First-principles data

rhombohedral AgCaF3 in #161 by r²SCAN → a-axis length 5.986 Å, unit-cell parameter c 14.97 Å
In2NAs in Pmc21 by PBEsol → DOS near E_F (about ±0.2 eV) 0.072 states/eV per atom
rhombohedral CrCaF6 in #148, neutral fluorine vacancy, 32-atom supercell, elemental reference states by PBEsol → formation energy 3.13 eV
monoclinic Sr5BaO6 in #12, (010) slab, film 5.5 angstroms in thickness by PBEsol → electron affinity (EA) 1.95 eV
trigonal Ti2NbSr3O9 in #164, neutral oxygen vacancy (next to 2 Ti), supercell of 30 atoms by HSE12s → DOS near E_F (about ±0.4 eV) 0.210 states/eV per atom
ZnSe in R3m, (11-20) surface, 4.0 Å film by HISS → calculated minimum vertical band gap 3.944 eV [observed: ZnSe (F-43m): band gap = 2.7 eV (p-type)]
In3Al2P4Sb in R3m by LDA (remark: doubtful: it includes the strain energy of another functional's geometry) → E_f -0.24 eV per atom
monoclinic Zn3Si2GeP6 in #5 by r²SCAN-L → hole eff. mass (directional harmonic avg.) 0.277 mₑ